First-principles data

rutile-type zirconium dioxide in P42/mnm, #136 was studied in LDA, where its minimum optical phonon frequency ω_min at the Γ point (imaginary modes negative) equals 106.3 1/cm, its relative permittivity εr (electronic contribution, averaged over directions) equals 5.147, its isotropically averaged refractive index n(λ → ∞) equals 2.269 and its optical birefringence (extraordinary minus ordinary) equals 0.138. As measured, ZrO2 (baddeleyite, P21/c) has a size of the birefringence of 0.07 (single crystal, at 589 nm). As measured, ZrO2 (phase not stated) has an electronic permittivity of 4.8 (refractive index squared) and a refractive index of 2.13.
Within SevenNet-0 (machine-learned potential), SnSi3C2Ge2 in Pm, #6 is found to have a minimum optical phonon frequency ω_min at the Γ point (imaginary modes negative) of 75.75 1/cm.
Ru2FeSn in Fm-3m was studied in PBEsol, where its minimum optical phonon frequency ω_min at the Γ point (imaginary modes negative) equals 186.5 1/cm.
Within PBE+D3(BJ), Sb2S3 in R-3m (-1.2% biaxial strain in the (0001) plane) is found to have a minimum optical phonon frequency ω_min at the Γ point (imaginary modes negative) of 57.48 1/cm.